Simulation summary

1. Ti5Sn4 (P63/mcm), (11-20) surface: r2SCAN electron work function 4.22 eV
2. MgHfIr2(210) (Fm-3m): r2SCAN surface energy 2.57 J/m²
3. Y2RuIn (P4/mmm): r2SCAN E_f -0.52 eV atom⁻¹
4. Ca3Fe3N5 (P-1): r2SCAN G 51 GPa, modulus of elasticity 132 GPa
5. Sc2AgGe2(211) (P4/mbm): r2SCAN surface energy 1.15 J/m²
6. trilayer nickelate La4Ni3O8: r2SCAN+U calculated band gap E_g 0.96 eV
7. MoRu(110) (Cmmm): the study of adsorption in the RPA (on RPBE's orbitals and structures) energy of on-top CO relative to the most favourable alternative site in the random-phase approximation -0.31 eV
8. Y3GaTe2 (I4/mmm), elements: metals: r2SCAN formation energy of the most stable exchange antisite pair -0.02 eV
9. MnGaF5 (C2/c): r2SCAN+rVV10 maximum local moment m_max 4.15 Bohr magnetons, magnetisation μ_0M 0.00 T, energetic preference for ferromagnetism over the lowest-lying alternative ordering -5 meV per magnetic atom
10. Mn4FeAl5(110) (P4/mmm): r2SCAN surface energy 1.75 J/m²
11. Hf4TaN4 (I4/m), compare: mixture: PBEsol PBEsol equilibrium volume 12.30 Å^3/atom, E_f (PBEsol) -1.635 eV atom⁻¹
12. CaGd2Te4 (P2/m): r2SCAN density 5.78 g cm⁻³, E_compound − E_competing phases 14 meV/atom, cohesive energy (E_coh) 4.46 eV atom⁻¹
13. ScInS3 (Cmc21): rev-vdW-DF2 density 3.65 g cm⁻³, E_compound − E_competing phases 49 meV/atom
14. HfNb3C4 (C2/m): r2SCAN density 9.10 g cm⁻³, E_compound − E_competing phases 3 meV/atom, cohesive energy (E_coh) 7.77 eV atom⁻¹, DOS at E_F 0.34 per eV per atom
15. Ba5Gd8Co4O21 (I4/m), interstitial O: r2SCAN+U E_b of one added O atom -0.23 eV, partial atomic volume of a single added O atom 4.9 Å3, M_tot(host cell + one O atom) − M_tot(host cell) 2 Bohr magnetons, magnitude of the volume change on inserting one O atom 4.89 Å3
16. TiCoBi (F-43m): RPBE (remark: −0.06 eV on another face) adsorption energy of atomic nitrogen at the GGA-RPBE level -0.81 eV
17. Nb3Mo7 (P4/mmm): r2SCAN calculated band gap E_g 0.00 eV
18. marcasite-type RuSb2 (Pnnm): r2SCAN+rVV10 G 90.4 GPa, modulus of elasticity 220 GPa
19. YCrO4 (I41/amd): r2SCAN+U G 50 GPa, modulus of elasticity 134 GPa
20. AgSc16W15N48 (P1): r2SCAN V/N 11.6 Å^3/atom
21. YCuGe(0001) (P63/mmc): r2SCAN surface energy 1.61 J/m²
22. orthorhombic SrPbO3: r2SCAN+rVV10 G 58 GPa, modulus of elasticity 151 GPa
23. CuSn2Sb3 (P-3m1): r2SCAN+rVV10 compression modulus 64 GPa
24. Na4BaGe2Si10B2O30 (P-1): r2SCAN compression modulus 92 GPa
25. CdZn2Te3(010) (Cc): band alignment (HSE06, as a correction to r2SCAN+rVV10) HER driving force of conduction-band electrons at pH 7 from HSE06 0.55 eV, band-edge overpotential for oxygen evolution χ(O₂) at pH 7 (HSE06) 0.35 eV, minimum HSE06 band-edge margin of the lowest-energy surface for straddling the water redox potentials at neutral pH 0.35 eV
26. YSc4O(150) (Cmcm): r2SCAN surface energy 1.24 J/m²
27. SnGe7O16 (Pmmm), (110) surface: r2SCAN surface energy 1.16 J/m²
28. YbAu3(012) (Pmmn): r2SCAN+rVV10 surface energy 1.27 J/m²
29. YCu3Te3 (R-3): r2SCAN+rVV10 G 16 GPa, modulus of elasticity 44 GPa
30. Y2O2(O2) (C2/m), (11-1) slab: r2SCAN ionisation energy I at the semilocal level 5.86 eV, semilocal electron affinity χ = E_vac − E_C 1.50 eV
31. K2NiF4-type Rb2MgF4: r2SCAN V/N 16.2 Å^3/atom
32. Y2Co2Zn (Immm): r2SCAN V/N 18.6 Å^3/atom